Simulation summary

KOsBr6 [R-3m], 189Os Mössbauer spectrum / r2SCAN+rVV10 / quadrupole coupling (Os) 2.13 mm/s / field gradient Vzz (Os) 2.99 ×10²¹ V/m² / field gradient's asymmetry (Os) 0.00
orthorhombic lutetium osmium hydride LuOsH5 [No. 63], 189Os Mössbauer spectrum / r2SCAN / quadrupole coupling (Os) 25.52 mm/s / field gradient Vzz (Os) 35.8 ×10²¹ V/m² / field gradient's asymmetry (Os) 0.03
Sc4CoSb [C2/c], 121Sb Mössbauer spectrum / r2SCAN / quadrupole coupling (Sb) -5.41 mm/s / field gradient Vzz (Sb) 12.3 ×10²¹ V/m² / field gradient's asymmetry (Sb) 0.20
hexagonal hafnium osmium arsenide HfOsAs [No. 189], 189Os Mössbauer spectrum / r2SCAN / quadrupole coupling (Os) 1.72 mm/s / field gradient Vzz (Os) 2.41 ×10²¹ V/m² / field gradient's asymmetry (Os) 0.76
trigonal barium aluminum osmium oxide BaAlOsO6 [No. 149], 189Os Mössbauer spectrum / r2SCAN / quadrupole coupling (Os) -30.47 mm/s / field gradient Vzz (Os) -42.8 ×10²¹ V/m² / field gradient's asymmetry (Os) 0.04
hexagonal MoOs3 intermetallic [No. 194], 189Os Mössbauer spectrum / r2SCAN / quadrupole coupling (Os) -5.03 mm/s / field gradient Vzz (Os) -7.06 ×10²¹ V/m² / field gradient's asymmetry (Os) 0.21
monoclinic OsBr6Cl [No. 15], 189Os Mössbauer spectrum / r2SCAN+rVV10 / quadrupole coupling (Os) 14.22 mm/s / field gradient Vzz (Os) 20.0 ×10²¹ V/m² / field gradient's asymmetry (Os) 0.12
filled skutterudite Os4LaAs12, 189Os Mössbauer spectrum / r2SCAN / quadrupole coupling (Os) 9.57 mm/s / field gradient Vzz (Os) 13.4 ×10²¹ V/m² / field gradient's asymmetry (Os) 0.00
orthorhombic cesium neptunium osmium oxide CsNpOsO6 [No. 74], 189Os Mössbauer spectrum / r2SCAN / quadrupole coupling (Os) -12.41 mm/s / field gradient Vzz (Os) -17.4 ×10²¹ V/m² / field gradient's asymmetry (Os) 0.17
monoclinic thallium lead osmium oxide Tl2Pb2OsO6 [No. 12], 189Os Mössbauer spectrum / r2SCAN / quadrupole coupling (Os) 3.39 mm/s / field gradient Vzz (Os) 4.76 ×10²¹ V/m² / field gradient's asymmetry (Os) 0.09
monoclinic calcium beryllium osmium oxide CaBeOsO5 [No. 15], 189Os Mössbauer spectrum / r2SCAN / quadrupole coupling (Os) 7.60 mm/s / field gradient Vzz (Os) 10.7 ×10²¹ V/m² / field gradient's asymmetry (Os) 0.85
rhombohedral silver osmium fluoride Ag6OsF12 [No. 148], 189Os Mössbauer spectrum / r2SCAN / quadrupole coupling (Os) 3.17 mm/s / field gradient Vzz (Os) 4.46 ×10²¹ V/m² / field gradient's asymmetry (Os) 0.00
monoclinic LiCm2OsO6 [No. 14], 189Os Mössbauer spectrum / r2SCAN / quadrupole coupling (Os) 2.36 mm/s / field gradient Vzz (Os) 3.32 ×10²¹ V/m² / field gradient's asymmetry (Os) 0.47
monoclinic potassium osmium oxide K4OsO4 [No. 12], 189Os Mössbauer spectrum / r2SCAN / quadrupole coupling (Os) 22.26 mm/s / field gradient Vzz (Os) 31.3 ×10²¹ V/m² / field gradient's asymmetry (Os) 0.04
monoclinic gadolinium osmium chloride Gd4OsCl4 [No. 15], 189Os Mössbauer spectrum / r2SCAN+rVV10 / quadrupole coupling (Os) 10.26 mm/s / field gradient Vzz (Os) 14.4 ×10²¹ V/m² / field gradient's asymmetry (Os) 0.12